crystal; system; functional; remark; E_bind w.r.t. interstitial H lying 5.5 Å into the Si (ε_F = E_CBM of Si, positive if exothermic) [eV]
near-interface V_Si decorated with H at the Si₄O₅N₂–Si(001) interface; 3.4 Å from interface 1 on the Si side; r²SCAN; "one site in one model; a nearby site is lower; a lower state of another sort isn't counted; not checked against measurements"; 2.31